{"formula": "NbWCN", "sg": "Pmm2", "xc": "r²SCAN", "cell volume per atom [A^3/atom]": 10.7}
{"formula": "Cu3GeO5", "sg": "P2/c", "xc": "r²SCAN", "cell volume per atom [A^3/atom]": 11.4}